Calculated properties

monoclinic Sn7Co2La3 [P2/m], Ni_{Co} center, 1 of 4 replaced; optPBE-vdW; substitution energy E_sub: -0.41 eV
quartz-type GeO2, Pd_{Ge} center, 1 of 9 replaced; DFT-r2SCAN; substitution energy E_sub: 7.14 eV